Simulation summary

compound	system	method	remark	Ru 3d5/2 binding energy (referenced to the Fermi level, calibrated to one measured line) [eV]	Ru 3d5/2 core-level shift with respect to the substrate line [eV]	initial-state contribution to the substrate-referenced ruthenium 3d5/2 binding-energy shift [eV]	relaxation contribution to the Ru 3d5/2 chemical shift with respect to the substrate peak [eV]
pristine Ru(0001)	surface Ru atom (bonded to H and 9 Ru, and to Si of the adsorbate; 0.1 Å above the adsorbate-free surface's top heavy atom; one of 3 alike) beside reacted SiH3Cl (split into ClSi (on Ru) and 3 × H (on Ru)), adsorbed at a surface density of 0.99 × 10¹⁴ per cm²	r²SCAN ΔSCF on r²SCAN+rVV10 geometries	its lab check passed, but had no case like this; other products may be lower	279.62	-0.37	-0.39	0.02